Q: What does r²SCAN give for Pd6GaGe [I-42m]?
A: The mean interband ε2 from 800 to 2500 nm is 38.

Q: What does r²SCAN give for Sc3Ir [Cmcm]?
A: The absorption of a small sphere in water (400 to 700 nm) is 19 μm²/μm³ and the absorption of a small sphere in water (700 to 1350 nm) is 5.7 μm²/μm³.

Q: What does r²SCAN+rVV10 give for Na2Li2TiSe4 [I-42m]?
A: The hole mass (in the ab plane) is 2.0 m_e and the hole mass (along c) is 7.2 m_e.

Task: estimate the r²SCAN result for B1 yttrium(III) phosphide.
Answer: reflectance (450 nm) 34 %, reflectance (550 nm) 34 %, reflectance (633 nm) 37 % and reflectance (650 nm) 37 %

Q: What does r²SCAN give for BaPdScS3 [Cmcm]?
A: The quadrupole coupling size (Sc) is 6.20 MHz and the highest NQR line (Sc) is 1.33 MHz.

Task: estimate the r²SCAN result for Ti4Rh4Pt5 [I4/m].
Answer: field gradient Vzz (Ti) -0.88 ×10²¹ V/m², field gradient's asymmetry (Ti) 0.73, quadrupole coupling size (Ti) 5.28 MHz, highest NQR line (Ti) 1.07 MHz, field gradient Vzz (Rh) 3.47 ×10²¹ V/m² and field gradient's asymmetry (Rh) 0.83

Q: What does r²SCAN give for CaLaCu2Ga2 [P-3m1]?
A: The interband ε2 (0.5 eV) is 60, the interband ε2 (0.75 eV) is 39, the interband ε2 (1 eV) is 26, the interband ε2 (1.25 eV) is 24, the interband ε2 (1.5 eV) is 19 and the interband ε2 (2 eV) is 9.0.

Q: What does r²SCAN+rVV10 give for TlGaI4 [P2_1/c]?
A: The mean Bader basin volume (Tl) is 33.0 Å³, the mean Bader basin volume (Ga) is 14.9 Å³ and the mean Bader basin volume (I) is 48.7 Å³.

Q: What does r²SCAN give for MnCo3P4 [Pm]?
A: The volume is 11 Å³/atom.

Q: What does r²SCAN+rVV10 give for KGdHgSe3 [Cmcm]?
A: The mean spins with what they induce (Gd) is 7 μB.

Task: estimate the r²SCAN result for La6Co13In [I4/mcm].
Answer: electrons per atom (filled shells, La 5d) 2.3, band centre from the Fermi level (filled shells, La 5d) -1.58 eV, electrons per atom (filled shells, La 4f) 0.2, band centre from the Fermi level (filled shells, La 4f) -1.14 eV, electrons per atom (filled shells, Co 3d) 7.7 and band centre from the Fermi level (filled shells, Co 3d) -2.64 eV

Task: estimate the r²SCAN result for Y2NiAu3Al4 [P-4m2].
Answer: reflectance (450 nm) 46 %, reflectance (550 nm) 46 %, reflectance (633 nm) 57 % and reflectance (650 nm) 59 %

Task: estimate the r²SCAN result for VNi2Pd6 [C2/m].
Answer: magnetisation 0.064 T and spin polarisation at Fermi level -66 %

Q: What does r²SCAN give for CuZn2GaSe4 [R3m]?
A: The states at the Fermi level is 0.25 per eV per atom.

Task: estimate the r²SCAN shifted to the HSE06 gap result for TaVFe2Sb2 [Pm].
Answer: refractive index at long wavelengths 5.11, electronic permittivity 26.1, refractive index at 589 nm 5.79, birefringence at long wavelengths 0.139, birefringence at 589 nm 0.197 and onset of direct absorption at 1 per μm 0.67 eV

Task: estimate the r²SCAN result for CaMg4Ag2 [Cmmm].
Answer: width of hyperbolic range 0.00 eV and mean interband ε2 from 800 to 2500 nm 33